First-principles data

GaNi<sub>2</sub>Pt in P4/mmm by r2SCAN → lowest antisite pair formation energy 0.34 eV